Simulation summary

r²SCAN gives orthorhombic Sc5Ge4 (space group Cmce) (species: O2) an energy liberated on incorporation of O2 of 11.41 eV per molecule and a gravimetric O2 uptake in the first step of 1.6 %.

r²SCAN predicts that MgTa2N3 (space group P63/mcm) (species: O2) has an energy liberated on incorporation of O2 of 7.95 eV per molecule and a gravimetric O2 uptake in the first step of 3.7 %.

r²SCAN predicts that tetragonal Fe7Al (space group I4/mmm) (species: O2) has an energy liberated on incorporation of O2 of 9.92 eV per molecule and a gravimetric O2 uptake in the first step of 5.7 %.

r²SCAN predicts that tetragonal Ni6InSi (space group P4/mmm) (species: O2) has an energy liberated on incorporation of O2 of 7.32 eV per molecule and a gravimetric O2 uptake in the first step of 6.5 %.